Calculations on TiRu3O6 (#2) with r2SCAN+U yield a density of 6.83 g/cc, a formation energy ΔE_cp relative to the most competing phases of 84 meV/atom and a total density of states (TDOS) at E_F of 0.32 per eV per atom.

With r2SCAN+rVV10, we obtain for YZn3GaBi4 (#107) a density of 8.76 g/cc, a formation energy ΔE_cp relative to the most competing phases of 152 meV/atom, an atomisation energy per atom of 2.65 eV per atom and a total density of states (TDOS) at E_F of 0.39 per eV per atom.